Formula & System & Theory & Remark & Closest Cu-Ta separation at the solute atom [Å] & Closest Cu-Ru separation at the solute atom [Å] & Atoms-in-molecules (AIM) charge of the Cu solute atom [e] & Hirshfeld magnetic moment of the Cu solute [μB] & Atomic volume of the Cu solute (Voronoi) [Å^3] \\
\hline
Cu segregated to the coincidence interface between Ru(0001) and Ta-terminated TaN(0001) in the WC structure & most stable site, solute coverage 1 atom per 1.01 nm², 16:13 coincidence cell, 13.9° rotation, TaN strained 2.2% and 2.2% & r2SCAN meta-GGA & an idealized interface, with no sites tried inside the TaN & 2.48 & 2.51 & -0.15 & 0.00 & 13.7 \\